Relaxed structures from a DFT study of the reaction ZnEt2 → ZnEt* + Et* (dissociative adsorption) on bare RuO2(110)

They can include metastable forms and reference structures, such as a clean host or a free molecule. Learned potentials proposed many of the starting structures, and made any amorphous part.

A slab (C4H10O72Ru36Zn, net moment 10.1 μB), relaxed in r2SCAN+rVV10 with the first 36 atoms held:
123
Lattice="11.253 0 0 -4.1649 10.4539 0 0 0 27.5" pbc="T T F"
O 0 0 6
O 8.683 1.742 6
O 6.114 3.484 6
O 3.544 5.227 6
O 0.975 6.969 6
O -1.594 8.711 6
O 2.367 0.725 7.229
Ru 4.341 0.871 7.229
Ru 9.967 0.871 7.229
O 6.316 1.017 7.229
O -0.202 2.467 7.229
Ru 1.772 2.613 7.229
Ru 7.398 2.613 7.229
O 3.746 2.759 7.229
O 8.481 4.21 7.229
Ru -0.797 4.356 7.229
Ru 4.829 4.356 7.229
O 1.177 4.501 7.229
O 5.911 5.952 7.229
Ru 2.26 6.098 7.229
Ru 7.886 6.098 7.229
O -1.392 6.244 7.229
O 3.342 7.694 7.229
Ru -0.31 7.84 7.229
Ru 5.316 7.84 7.229
O 7.29 7.986 7.229
O 0.773 9.436 7.229
Ru -2.879 9.582 7.229
Ru 2.747 9.582 7.229
O 4.721 9.728 7.229
O 0 0 8.457
O 8.683 1.742 8.457
O 6.114 3.484 8.457
O 3.544 5.227 8.457
O 0.975 6.969 8.457
O -1.594 8.711 8.457
O 4.34 0.874 9.104
O 1.774 2.616 9.105
O -0.793 4.356 9.104
O 7.883 6.1 9.102
O 5.317 7.84 9.105
O 2.751 9.581 9.102
Ru 5.628 0 10.319
Ru 3.049 1.749 10.337
Ru 0.497 3.48 10.337
Ru -2.082 5.227 10.321
Ru 6.601 6.972 10.333
Ru 4.034 8.71 10.334
Ru 0.001 0.001 10.421
O 1.973 0.148 10.379
O 6.712 1.596 10.376
Ru 8.686 1.742 10.417
O -0.593 1.888 10.379
O 4.141 3.34 10.383
Ru 6.118 3.484 10.409
O 8.091 3.63 10.373
O 1.571 5.082 10.386
Ru 3.546 5.229 10.413
O 5.522 5.373 10.38
O -1.002 6.826 10.376
Ru 0.971 6.972 10.41
O 2.948 7.117 10.382
O 7.684 8.568 10.383
Ru -1.595 8.714 10.417
O 0.378 8.859 10.373
O 5.115 10.308 10.384
O 4.337 0.864 11.555
O 1.762 2.599 11.596
O -0.799 4.352 11.556
O 7.888 6.101 11.566
O 5.323 7.847 11.583
O 2.748 9.587 11.564
O 0.004 0.005 12.349
O 8.69 1.746 12.346
O 6.138 3.481 12.334
O 3.554 5.231 12.33
O 0.955 6.988 12.335
O -1.595 8.72 12.347
Ru 4.347 0.871 13.404
Ru -0.801 4.361 13.407
Ru 7.887 6.102 13.418
Ru 5.309 7.837 13.446
Ru 2.746 9.584 13.416
Ru 1.778 2.629 13.499
O 3.767 2.739 13.538
O 2.392 0.748 13.638
O 6.306 0.999 13.613
O -0.193 2.5 13.628
O 8.496 4.231 13.624
Ru 4.855 4.343 13.612
O 1.156 4.507 13.553
O 5.93 5.964 13.594
Ru 2.241 6.114 13.599
O -1.407 6.229 13.618
O 3.342 7.713 13.559
O 7.276 7.968 13.625
O 0.784 9.459 13.625
O 4.705 9.709 13.626
Ru 9.971 0.877 13.67
Ru 7.41 2.609 13.673
Ru -0.32 7.85 13.676
Ru -2.876 9.588 13.672
O 3.545 5.221 14.734
O 0.002 0.005 14.787
O 8.682 1.74 14.793
O 6.119 3.478 14.773
O 0.969 6.975 14.768
O -1.599 8.712 14.797
H 2.536 2.94 15.302
H 0.919 3.514 15.933
H 4.994 7.056 15.873
C 1.91 3.142 16.205
H 3.47 7.87 16.251
H 1.239 1.109 16.657
Zn 2.989 4.758 16.685
C 4.344 7.392 16.702
C 1.843 1.91 17.093
H 2.838 1.51 17.296
H 4.899 8.158 17.251
C 3.944 6.212 17.591
H 4.833 5.766 18.05
H 1.397 2.168 18.056
H 3.319 6.571 18.414

A slab (C4H10O72Ru36Zn, net moment 10.2 μB), relaxed in r2SCAN+rVV10 with the first 36 atoms held:
123
Lattice="11.253 0 0 -4.1649 10.4539 0 0 0 27.5" pbc="T T F"
O 0 0 6
O 8.683 1.742 6
O 6.114 3.484 6
O 3.544 5.227 6
O 0.975 6.969 6
O -1.594 8.711 6
O 2.367 0.725 7.229
Ru 4.341 0.871 7.229
Ru 9.967 0.871 7.229
O 6.316 1.017 7.229
O -0.202 2.467 7.229
Ru 1.772 2.613 7.229
Ru 7.398 2.613 7.229
O 3.746 2.759 7.229
O 8.481 4.21 7.229
Ru -0.797 4.356 7.229
Ru 4.829 4.356 7.229
O 1.177 4.501 7.229
O 5.911 5.952 7.229
Ru 2.26 6.098 7.229
Ru 7.886 6.098 7.229
O -1.392 6.244 7.229
O 3.342 7.694 7.229
Ru -0.31 7.84 7.229
Ru 5.316 7.84 7.229
O 7.29 7.986 7.229
O 0.773 9.436 7.229
Ru -2.879 9.582 7.229
Ru 2.747 9.582 7.229
O 4.721 9.728 7.229
O 0 0 8.457
O 8.683 1.742 8.457
O 6.114 3.484 8.457
O 3.544 5.227 8.457
O 0.975 6.969 8.457
O -1.594 8.711 8.457
O 4.339 0.87 9.099
O 1.772 2.611 9.099
O -0.802 4.356 9.103
O 7.879 6.1 9.111
O 5.32 7.835 9.11
O 2.749 9.579 9.103
Ru 3.056 1.74 10.324
Ru 0.486 3.483 10.318
Ru 9.161 5.232 10.334
Ru 4.04 8.704 10.334
Ru 1.461 10.452 10.318
O 1.974 0.144 10.381
O 6.708 1.595 10.373
Ru 8.682 1.74 10.414
O -0.597 1.887 10.378
O 4.138 3.336 10.377
Ru 6.112 3.482 10.415
O 8.085 3.63 10.382
O 1.569 5.079 10.373
Ru 3.543 5.225 10.415
O 5.518 5.371 10.387
O -1.002 6.823 10.377
Ru 0.974 6.967 10.414
Ru 6.601 6.968 10.354
O 2.95 7.112 10.382
O 7.683 8.564 10.382
Ru -1.596 8.71 10.415
O 0.379 8.855 10.378
O 5.114 10.306 10.377
Ru 7.087 10.452 10.415
O 2.747 9.584 11.55
O 4.341 0.87 11.563
O 1.772 2.612 11.563
O -0.796 4.356 11.55
O 7.889 6.102 11.594
O 5.319 7.844 11.594
O 8.677 1.734 12.34
O 6.107 3.472 12.339
O 3.535 5.216 12.34
O 0.969 6.96 12.339
O -1.597 8.704 12.34
O 7.083 10.449 12.34
Ru 4.335 0.867 13.415
Ru 1.771 2.606 13.415
Ru -0.78 4.337 13.4
Ru 2.723 9.592 13.4
Ru 7.911 6.076 13.49
Ru 5.287 7.856 13.49
O 2.376 0.739 13.603
O 6.293 1.003 13.628
O -0.187 2.472 13.612
O 3.729 2.733 13.615
O 8.515 4.203 13.554
Ru 4.821 4.344 13.645
O 1.172 4.475 13.628
O 5.915 5.957 13.59
O -1.381 6.205 13.587
O 3.323 7.724 13.554
O 7.279 7.969 13.613
O 0.771 9.453 13.612
Ru -2.883 9.579 13.647
O 4.681 9.725 13.585
Ru 9.958 0.864 13.655
Ru 7.402 2.614 13.656
Ru 2.258 6.102 13.656
Ru -0.312 7.828 13.655
O 8.682 1.743 14.776
O 6.121 3.497 14.773
O 3.553 5.239 14.77
O 0.978 6.971 14.78
O -1.6 8.703 14.768
O 7.082 10.447 14.77
H 8.829 5.292 15.563
Zn 6.507 6.832 15.63
H 4.225 8.436 15.563
C 8.091 5.786 16.19
C 4.949 7.919 16.188
H 7.542 4.952 16.645
H 4.368 7.102 16.635
H -1.919 7.489 16.752
H 6.088 9.688 16.765
C -2.435 6.654 17.225
C 5.495 8.902 17.232
H -1.688 6.06 17.761
H 4.672 9.38 17.771
H 8.137 7.065 17.973
H 6.124 8.409 17.977

A slab (C4H10O72Ru36Zn, net moment 10.2 μB), relaxed in r2SCAN+rVV10 with the first 36 atoms held:
123
Lattice="11.253 0 0 -4.1649 10.4539 0 0 0 27.5" pbc="T T F"
O 0 0 6
O 8.683 1.742 6
O 6.114 3.484 6
O 3.544 5.227 6
O 0.975 6.969 6
O -1.594 8.711 6
O 2.367 0.725 7.229
Ru 4.341 0.871 7.229
Ru 9.967 0.871 7.229
O 6.316 1.017 7.229
O -0.202 2.467 7.229
Ru 1.772 2.613 7.229
Ru 7.398 2.613 7.229
O 3.746 2.759 7.229
O 8.481 4.21 7.229
Ru -0.797 4.356 7.229
Ru 4.829 4.356 7.229
O 1.177 4.501 7.229
O 5.911 5.952 7.229
Ru 2.26 6.098 7.229
Ru 7.886 6.098 7.229
O -1.392 6.244 7.229
O 3.342 7.694 7.229
Ru -0.31 7.84 7.229
Ru 5.316 7.84 7.229
O 7.29 7.986 7.229
O 0.773 9.436 7.229
Ru -2.879 9.582 7.229
Ru 2.747 9.582 7.229
O 4.721 9.728 7.229
O 0 0 8.457
O 8.683 1.742 8.457
O 6.114 3.484 8.457
O 3.544 5.227 8.457
O 0.975 6.969 8.457
O -1.594 8.711 8.457
O 4.342 0.87 9.099
O 1.769 2.616 9.103
O -0.802 4.36 9.111
O 7.891 6.093 9.111
O 5.319 7.838 9.103
O 2.746 9.583 9.099
Ru 5.626 0 10.324
Ru 3.058 1.744 10.318
Ru 0.477 3.491 10.336
Ru 6.61 6.963 10.333
Ru 4.031 8.71 10.318
Ru 0 0 10.411
O 1.975 0.147 10.375
O 6.708 1.596 10.379
Ru 8.683 1.741 10.414
O -0.597 1.889 10.379
O 4.14 3.339 10.376
Ru 6.114 3.485 10.416
O 8.089 3.63 10.385
O 1.568 5.082 10.38
Ru -2.08 5.225 10.356
Ru 3.544 5.227 10.415
O 5.519 5.372 10.38
O -1.001 6.823 10.385
Ru 0.974 6.969 10.415
O 2.948 7.114 10.376
O 7.685 8.564 10.378
Ru -1.595 8.712 10.413
O 0.38 8.857 10.379
O 5.114 10.307 10.376
O 1.776 2.617 11.549
O 4.343 0.872 11.563
O -0.792 4.357 11.6
O 7.881 6.092 11.593
O 5.312 7.837 11.55
O 2.745 9.582 11.562
O 8.679 1.738 12.337
O 6.11 3.487 12.342
O 3.542 5.227 12.343
O 0.978 6.969 12.341
O -1.593 8.716 12.337
O -4.164 10.452 12.335
Ru 4.346 0.873 13.415
Ru 1.791 2.599 13.398
Ru 5.294 7.854 13.4
Ru 2.741 9.583 13.414
O -0.165 2.455 13.54
Ru -0.775 4.327 13.51
Ru 7.86 6.123 13.486
O 7.253 7.995 13.544
O 2.388 0.736 13.619
Ru 9.972 0.87 13.645
O 6.305 0.997 13.61
Ru 7.398 2.611 13.648
O 3.744 2.741 13.618
O 8.484 4.225 13.605
O 1.186 4.461 13.607
O 5.901 5.99 13.602
O -1.398 6.232 13.601
O 3.341 7.714 13.617
Ru -0.308 7.849 13.645
O 0.784 9.46 13.608
O 4.698 9.717 13.619
Ru 4.829 4.364 13.66
Ru 2.256 6.09 13.658
Ru -2.886 9.581 13.65
O 8.695 1.754 14.767
O 6.118 3.488 14.77
O 3.545 5.229 14.783
O 0.961 6.965 14.769
O -1.606 8.701 14.771
O -4.165 10.452 14.77
H -0.317 3.098 15.611
Zn -2.023 5.314 15.614
H 7.133 7.113 15.59
C -0.619 4.006 16.128
H 1.387 4.848 16.221
C 7.737 6.456 16.212
H 6.199 4.961 16.597
H -1.37 3.6 16.831
H 8.38 7.166 16.752
C 0.548 4.641 16.882
C 6.844 5.642 17.152
H 0.285 5.588 17.358
H 0.901 3.965 17.666
H 6.206 6.306 17.743
H 7.423 5.039 17.856

A slab (C4H10O72Ru36Zn, net moment 10.2 μB), relaxed in r2SCAN+rVV10 with the first 36 atoms held:
123
Lattice="11.253 0 0 -4.1649 10.4539 0 0 0 27.5" pbc="T T F"
O 0 0 6
O 8.683 1.742 6
O 6.114 3.484 6
O 3.544 5.227 6
O 0.975 6.969 6
O -1.594 8.711 6
O 2.367 0.725 7.229
Ru 4.341 0.871 7.229
Ru 9.968 0.871 7.229
O 6.316 1.017 7.229
O -0.202 2.468 7.229
Ru 1.772 2.613 7.229
Ru 7.398 2.613 7.229
O 3.746 2.759 7.229
O 8.481 4.21 7.229
Ru -0.797 4.356 7.229
Ru 4.829 4.356 7.229
O 1.177 4.501 7.229
O 5.911 5.952 7.229
Ru 2.26 6.098 7.229
Ru 7.886 6.098 7.229
O -1.392 6.244 7.229
O 3.342 7.694 7.229
Ru -0.31 7.84 7.229
Ru 5.316 7.84 7.229
O 7.29 7.986 7.229
O 0.773 9.436 7.229
Ru -2.879 9.582 7.229
Ru 2.747 9.582 7.229
O 4.721 9.728 7.229
O 0 0 8.457
O 8.683 1.742 8.457
O 6.114 3.484 8.457
O 3.544 5.227 8.457
O 0.975 6.969 8.457
O -1.594 8.711 8.457
O 4.341 0.872 9.099
O 1.773 2.612 9.099
O -0.8 4.358 9.103
O 7.881 6.103 9.112
O 5.321 7.835 9.112
O 2.75 9.58 9.103
Ru 3.057 1.742 10.324
Ru 0.488 3.486 10.318
Ru 9.161 5.233 10.335
Ru 4.042 8.705 10.336
Ru 1.461 10.452 10.318
Ru 0.001 0.001 10.413
O 1.975 0.146 10.379
O 6.709 1.595 10.376
Ru 8.683 1.742 10.41
O -0.595 1.889 10.376
O 4.139 3.338 10.379
Ru 6.113 3.484 10.413
O 8.086 3.631 10.379
O 1.571 5.082 10.376
Ru 3.544 5.227 10.415
O 5.52 5.372 10.386
O -1.001 6.824 10.381
Ru 0.975 6.969 10.416
Ru 6.601 6.969 10.357
O 2.95 7.114 10.381
O 7.683 8.566 10.385
Ru -1.595 8.711 10.416
O 0.379 8.856 10.376
O 5.116 10.307 10.378
O 4.341 0.87 11.563
O 1.773 2.614 11.563
O -0.793 4.36 11.55
O 7.892 6.102 11.597
O 5.31 7.837 11.598
O 2.742 9.578 11.55
O 0.004 0.004 12.337
O 8.684 1.742 12.333
O 6.11 3.479 12.337
O 3.541 5.229 12.34
O 0.975 6.969 12.344
O -1.591 8.709 12.341
Ru 4.337 0.87 13.415
Ru 1.777 2.614 13.415
Ru -0.777 4.343 13.4
Ru 2.727 9.595 13.399
O 8.519 4.198 13.537
Ru 7.908 6.069 13.498
Ru 5.294 7.869 13.501
O 4.684 9.741 13.538
O 2.379 0.746 13.608
Ru 9.964 0.872 13.646
O 6.295 1.004 13.619
O -0.181 2.48 13.619
Ru 7.404 2.612 13.646
O 3.735 2.737 13.609
Ru 4.826 4.35 13.647
O 1.177 4.483 13.617
O 5.915 5.966 13.603
O -1.385 6.204 13.613
O 3.334 7.734 13.612
O 7.288 7.972 13.603
O 0.773 9.455 13.617
Ru -2.878 9.587 13.647
Ru 2.263 6.106 13.659
Ru -0.313 7.832 13.659
O 8.684 1.743 14.772
O 6.125 3.495 14.766
O 3.554 5.229 14.773
O 0.975 6.969 14.781
O -1.604 8.71 14.772
O 7.077 10.443 14.766
H 8.43 4.88 15.607
Zn 6.596 6.961 15.614
H 4.794 9.074 15.608
C 8.035 5.722 16.171
C 5.163 8.214 16.16
H -1.33 6.794 16.326
H 3.24 7.202 16.294
H 7.312 5.215 16.834
H 5.894 8.693 16.836
C 4.046 7.53 16.947
C -2.121 6.421 16.972
H 4.389 6.649 17.493
H -2.492 7.275 17.542
H -1.671 5.723 17.684
H 3.622 8.225 17.679

A slab (C4H10O72Ru36Zn, net moment 9.2 μB), relaxed in r2SCAN+rVV10 with the first 36 atoms held:
123
Lattice="11.253 0 0 -4.1649 10.4539 0 0 0 27.5" pbc="T T F"
O 0 0 6
O 8.683 1.742 6
O 6.114 3.484 6
O 3.544 5.227 6
O 0.975 6.969 6
O -1.594 8.711 6
O 2.367 0.725 7.229
Ru 4.341 0.871 7.229
Ru 9.967 0.871 7.229
O 6.316 1.017 7.229
O -0.202 2.467 7.229
Ru 1.772 2.613 7.229
Ru 7.398 2.613 7.229
O 3.746 2.759 7.229
O 8.481 4.21 7.229
Ru -0.797 4.356 7.229
Ru 4.829 4.356 7.229
O 1.177 4.501 7.229
O 5.911 5.952 7.229
Ru 2.26 6.098 7.229
Ru 7.886 6.098 7.229
O -1.392 6.244 7.229
O 3.342 7.694 7.229
Ru -0.31 7.84 7.229
Ru 5.316 7.84 7.229
O 7.29 7.986 7.229
O 0.773 9.436 7.229
Ru -2.879 9.582 7.229
Ru 2.747 9.582 7.229
O 4.721 9.728 7.229
O 0 0 8.457
O 8.683 1.742 8.457
O 6.114 3.484 8.457
O 3.544 5.227 8.457
O 0.975 6.969 8.457
O -1.594 8.711 8.457
O 4.34 0.866 9.1
O 1.771 2.612 9.1
O -0.798 4.357 9.096
O 7.883 6.102 9.105
O 5.314 7.839 9.106
O 2.747 9.574 9.105
Ru 3.052 1.74 10.319
Ru 0.465 3.499 10.331
Ru -2.061 5.214 10.333
Ru 6.597 6.972 10.331
Ru 4.036 8.704 10.339
Ru 1.459 10.45 10.322
Ru 11.247 0.003 10.409
O 1.971 0.144 10.384
O 6.706 1.593 10.371
Ru 8.679 1.741 10.414
O -0.603 1.893 10.373
O 4.141 3.333 10.375
Ru 6.115 3.481 10.413
O 8.09 3.629 10.373
O 1.568 5.081 10.383
Ru 3.546 5.221 10.419
O 5.52 5.37 10.382
O -0.995 6.82 10.377
Ru 0.976 6.968 10.423
O 2.952 7.109 10.393
O 7.68 8.568 10.384
Ru -1.595 8.707 10.418
O 0.38 8.855 10.382
O 5.109 10.306 10.377
O 7.899 6.1 11.546
O 4.339 0.869 11.562
O 1.761 2.618 11.551
O -0.8 4.357 11.571
O 5.318 7.839 11.596
O 2.742 9.577 11.562
O 11.221 0.018 12.336
O 8.666 1.738 12.341
O 6.119 3.467 12.342
O 3.553 5.204 12.346
O -1.584 8.697 12.337
O 0.977 6.962 12.363
Ru 4.336 0.861 13.414
Ru 1.762 2.61 13.398
Ru 7.902 6.058 13.395
Ru 2.734 9.57 13.414
Ru 5.316 7.823 13.473
O 2.367 0.734 13.56
O 6.292 0.98 13.624
O 3.724 2.726 13.621
O 8.491 4.203 13.632
Ru -0.787 4.341 13.639
O 1.182 4.474 13.649
O 5.951 5.939 13.579
O -1.395 6.225 13.617
O 3.346 7.706 13.601
Ru -0.311 7.819 13.636
O 7.303 7.954 13.596
O 0.767 9.438 13.62
Ru -2.889 9.606 13.565
O 4.682 9.704 13.593
Ru 9.94 0.867 13.671
O -0.192 2.466 13.653
Ru 7.389 2.599 13.672
Ru 4.84 4.338 13.669
Ru 2.277 6.08 13.664
O 8.651 1.713 14.806
O 6.109 3.46 14.805
O 3.592 5.225 14.79
O 0.988 6.947 14.756
O 7.045 10.434 14.762
O -1.628 8.714 14.901
H 5.288 7.138 15.47
C -0.855 4.316 15.733
H 5.328 8.938 15.814
H 8.476 5.307 15.947
H -1.181 3.299 15.964
Zn -3.017 8.152 15.965
H 0.181 4.454 16.052
C 5.392 7.935 16.239
H -1.346 6.345 16.26
C -1.761 5.338 16.375
H 4.493 7.781 16.846
C 6.688 7.741 17.023
H -1.89 5.153 17.447
H 6.76 6.725 17.417
H 6.695 8.42 17.88

A slab (C4H10O72Ru36Zn, net moment 9.2 μB), relaxed in r2SCAN+rVV10 with the first 36 atoms held:
123
Lattice="11.253 0 0 -4.1649 10.4539 0 0 0 27.5" pbc="T T F"
O 0 0 6
O 8.683 1.742 6
O 6.114 3.484 6
O 3.544 5.227 6
O 0.975 6.969 6
O -1.594 8.711 6
O 2.367 0.725 7.229
Ru 4.341 0.871 7.229
Ru 9.967 0.871 7.229
O 6.316 1.017 7.229
O -0.202 2.467 7.229
Ru 1.772 2.613 7.229
Ru 7.398 2.613 7.229
O 3.746 2.759 7.229
O 8.481 4.21 7.229
Ru -0.797 4.356 7.229
Ru 4.829 4.356 7.229
O 1.177 4.501 7.229
O 5.911 5.952 7.229
Ru 2.26 6.098 7.229
Ru 7.886 6.098 7.229
O -1.392 6.244 7.229
O 3.342 7.694 7.229
Ru -0.31 7.84 7.229
Ru 5.316 7.84 7.229
O 7.29 7.986 7.229
O 0.773 9.436 7.229
Ru -2.879 9.582 7.229
Ru 2.747 9.582 7.229
O 4.721 9.728 7.229
O 0 0 8.457
O 8.683 1.742 8.457
O 6.114 3.484 8.457
O 3.544 5.227 8.457
O 0.975 6.969 8.457
O -1.594 8.711 8.457
O 4.34 0.867 9.1
O 1.771 2.612 9.1
O -0.797 4.357 9.097
O 7.883 6.102 9.105
O 5.313 7.839 9.107
O 2.747 9.575 9.105
Ru 3.052 1.741 10.321
Ru 0.467 3.499 10.331
Ru -2.062 5.215 10.334
Ru 6.597 6.972 10.331
Ru 4.036 8.705 10.34
Ru 1.459 10.45 10.323
Ru 11.247 0.003 10.41
O 1.971 0.145 10.385
O 6.706 1.593 10.371
Ru 8.68 1.741 10.412
O -0.601 1.893 10.372
O 4.14 3.334 10.374
Ru 6.115 3.481 10.41
O 8.09 3.629 10.373
O 1.569 5.081 10.382
Ru 3.545 5.222 10.418
O 5.52 5.37 10.381
O -0.995 6.821 10.378
Ru 0.976 6.968 10.424
O 2.952 7.11 10.392
O 7.68 8.569 10.385
Ru -1.594 8.708 10.419
O 0.38 8.855 10.382
O 5.11 10.306 10.376
O 7.897 6.102 11.546
O 4.34 0.871 11.563
O 1.762 2.621 11.555
O -0.798 4.359 11.57
O 5.318 7.837 11.598
O 2.742 9.577 11.563
O 11.221 0.019 12.338
O 8.67 1.734 12.338
O 6.115 3.465 12.337
O 3.55 5.205 12.346
O -1.582 8.699 12.338
O 0.982 6.961 12.365
Ru 4.337 0.864 13.414
Ru 1.763 2.616 13.402
Ru 7.904 6.061 13.396
Ru 2.736 9.572 13.414
Ru 5.325 7.83 13.475
O 2.367 0.739 13.562
O 6.295 0.981 13.629
O 3.726 2.73 13.622
O 8.492 4.201 13.583
Ru -0.791 4.343 13.634
O 5.953 5.945 13.576
O -1.392 6.23 13.612
O 3.357 7.708 13.607
Ru -0.304 7.823 13.636
O 7.311 7.956 13.596
O 0.769 9.442 13.613
Ru -2.887 9.607 13.566
O 4.683 9.712 13.595
Ru 9.943 0.872 13.676
O -0.192 2.471 13.66
Ru 7.393 2.601 13.659
Ru 4.842 4.343 13.664
O 1.18 4.479 13.674
Ru 2.283 6.085 13.669
O 8.662 1.738 14.805
O 6.117 3.465 14.795
O 3.597 5.227 14.791
O 1.005 6.968 14.756
O 7.044 10.437 14.768
O -1.611 8.726 14.903
H 5.376 8.558 15.523
C -0.904 4.449 15.726
H 8.629 5.786 15.77
H 5.461 6.746 15.762
H -0.098 5.144 15.977
Zn -2.984 8.254 16.013
H -0.648 3.444 16.074
H 8.255 4.121 16.227
C 5.468 7.724 16.25
C 9.024 4.89 16.297
H 4.542 7.772 16.831
C 6.724 7.93 17.099
H 9.113 5.198 17.344
H 6.606 8.813 17.733
H 6.884 7.072 17.754

A slab (C4H10O72Ru36Zn, net moment 9.2 μB), relaxed in r2SCAN+rVV10 with the first 36 atoms held:
123
Lattice="11.253 0 0 -4.1649 10.4539 0 0 0 27.5" pbc="T T F"
O 0 0 6
O 8.683 1.742 6
O 6.114 3.484 6
O 3.544 5.227 6
O 0.975 6.969 6
O -1.594 8.711 6
O 2.367 0.725 7.229
Ru 4.341 0.871 7.229
Ru 9.968 0.871 7.229
O 6.316 1.017 7.229
O -0.202 2.468 7.229
Ru 1.772 2.613 7.229
Ru 7.398 2.613 7.229
O 3.746 2.759 7.229
O 8.481 4.21 7.229
Ru -0.797 4.356 7.229
Ru 4.829 4.356 7.229
O 1.177 4.501 7.229
O 5.911 5.952 7.229
Ru 2.26 6.098 7.229
Ru 7.886 6.098 7.229
O -1.392 6.244 7.229
O 3.342 7.694 7.229
Ru -0.31 7.84 7.229
Ru 5.316 7.84 7.229
O 7.29 7.986 7.229
O 0.773 9.436 7.229
Ru -2.879 9.582 7.229
Ru 2.747 9.582 7.229
O 4.721 9.728 7.229
O 0 0 8.457
O 8.683 1.742 8.457
O 6.114 3.484 8.457
O 3.544 5.227 8.457
O 0.975 6.969 8.457
O -1.594 8.711 8.457
O 4.345 0.873 9.104
O 1.775 2.616 9.102
O -0.796 4.357 9.103
O 7.886 6.096 9.099
O 5.311 7.84 9.105
O 2.747 9.582 9.107
Ru 3.058 1.746 10.326
Ru 0.487 3.489 10.323
Ru 9.151 5.24 10.339
Ru 6.62 6.953 10.331
Ru 4.03 8.709 10.334
Ru 1.466 10.452 10.333
O 1.975 0.151 10.372
O 6.714 1.594 10.385
Ru 8.688 1.741 10.414
O -0.591 1.888 10.375
O 4.141 3.338 10.381
Ru 6.116 3.483 10.417
O 8.088 3.63 10.38
O 1.569 5.084 10.385
Ru 3.546 5.227 10.419
O 5.522 5.369 10.378
O -1.007 6.829 10.377
Ru 0.97 6.973 10.411
O 2.945 7.116 10.387
O 7.683 8.564 10.371
Ru -1.598 8.717 10.415
O 0.378 8.861 10.38
O 5.117 10.305 10.382
Ru -4.162 10.453 10.413
O 4.345 0.876 11.565
O 1.771 2.617 11.566
O -0.801 4.361 11.559
O 7.886 6.099 11.571
O 5.327 7.823 11.555
O 2.743 9.588 11.582
O 0.014 0 12.343
O 8.704 1.744 12.339
O 3.552 5.215 12.339
O 0.946 6.988 12.341
O -1.607 8.736 12.341
O 6.12 3.476 12.352
Ru 4.349 0.882 13.418
Ru 1.771 2.622 13.42
Ru -0.811 4.372 13.411
Ru 5.344 7.858 13.409
O 3.358 7.689 13.538
Ru 2.759 9.583 13.453
O 2.39 0.76 13.628
O 6.312 0.999 13.614
O -0.187 2.503 13.616
O 3.738 2.756 13.604
O 8.488 4.221 13.6
Ru 4.842 4.343 13.62
O 1.159 4.498 13.582
Ru 2.225 6.094 13.579
Ru 7.894 6.101 13.644
O -1.4 6.249 13.6
O 0.779 9.477 13.61
O 4.73 9.713 13.564
Ru 9.985 0.875 13.661
Ru 7.42 2.603 13.655
O 5.918 5.964 13.658
Ru -0.324 7.867 13.666
O 7.288 7.982 13.665
Ru -2.877 9.596 13.677
O 6.131 3.457 14.747
O 0.01 0.02 14.806
O 8.708 1.725 14.788
O 0.968 7.022 14.754
O -1.596 8.737 14.806
O 3.534 5.222 14.907
H 2.61 9.086 15.472
C 8.006 5.986 15.733
Zn 4.118 6.726 15.739
H 9.475 4.384 15.86
H 7.131 5.383 16
H 5.412 8.899 15.972
H -1.109 6.021 16.125
H 7.874 7.016 16.08
H 3.609 10.444 16.117
C -1.976 5.38 16.29
C 3.315 9.406 16.281
C 4.519 8.472 16.443
H 2.651 9.364 17.146
H -2.058 5.209 17.369
H 4.78 8.353 17.498
